Simulation summary

We ran PET-OMAD-S (machine-learned potential) on In2Ga2BNP4 [Cm] and found that its volume is 17.9 Å³/atom.
When Al3Hf2MnTi [P6mm] is calculated with DFT-r2SCAN (remark: doubtful), the density is 7.423 g/cm³, the mean distance to the nearest neighbour is 2.669 Å, the lattice constant a is 5.220 Å, the lattice constant c is 5.125 Å, the mean distance from Ti to its nearest neighbour is 2.464 Å and the mean distance from Mn to its nearest neighbour is 2.464 Å.
When GeO4Zr [I41/a] is calculated with PET-OMAD-S (machine-learned potential), the elastic constant C44 is 73.62 GPa, the Poisson's ratio (Hill average) is 0.319, the longitudinal speed of sound in a polycrystal is 7.455 km/s, the transverse speed of sound in a polycrystal is 3.844 km/s and the elastic Debye temperature is 587.3 K.
When C4Ca3Co [C2/m] ((100) in-plane biaxial strain of -1%) is calculated with DFT-r2SCAN, the lattice constant a is 15.32 Å, the lattice constant b is 3.552 Å, the lattice constant c is 4.566 Å, the density is 3.118 g/cm³, the mean distance to the nearest neighbour is 1.836 Å and the shortest distance from Co to its first shell of neighbours is 1.799 Å.
We ran DFT-r2SCAN on CdMnO2Se2Sr2 [Cm] and found that its mean distance from the Cd site to its first shell of neighbours is 2.119 Å.
We ran rSCAN on CNTaV [P-3m1] and found that its density of states within about 0.2 eV of the Fermi level is 0.649 states/eV per atom.
When Al2In2P3Sb [Cm] is calculated with PET-OMat-S (machine-learned potential), the formation energy is -0.32 eV/atom.
We ran r²SCAN+D3(BJ) on Bi4Se5Te [Cm] and found that its hole mass (harmonic mean over directions) is 0.255 m_e, its highest zone-centre vibration of the computed cell is 177.2 cm⁻¹ and its energy of mixing from Bi2Te3 and Bi2Se3 in the R-3m structure is -1.764 meV/atom.
We ran PET-MAD-S 1.6 (machine-learned potential) on AlAsBSb [Pmm2] and found that its bulk modulus is 76 GPa.
We ran DFT-HSE06 on IrNiVW [Pmmm] and found that its density of states within about 0.2 eV of the Fermi level is 0.371 states/eV per atom, its mean Fermi velocity is 6.646 10⁵ m/s, its shear modulus (Hill average) is 144.3 GPa, its Young's modulus (Hill average) is 373.3 GPa, its Poisson's ratio (Hill average) is 0.294 and its longitudinal speed of sound in a polycrystal is 5.677 km/s.
We ran DFT-PBEsol on Cu8NiPt3 [P-3m1] and found that its bulk modulus is 204 GPa.
We ran PET-OMat-S+D3(BJ) (machine-learned potential) on chalcopyrite-type CuN2P and found that its mean lattice thermal conductivity at 300 K is 13.23 W/(m K), its lattice thermal conductivity across the c axis at 300 K is 11.26 W/(m K), its lattice thermal conductivity along the c axis at 300 K is 17.17 W/(m K) and its mean lattice thermal conductivity at 300 K with a single isotope of each element is 13.29 W/(m K).